Calculated properties

Compound; Case; Theory; Remark; C_Q(¹⁷O) [MHz]
amorphous InGaZnO4; O atom (bonded to 3 In and 1 Ga at 1.90 to 2.37 Å), defect-free, quenched sample 3; r²SCAN with semicore states; "such values missed their lab check; a learned potential made the glass; the sign means little, as η is near 1"; 2.64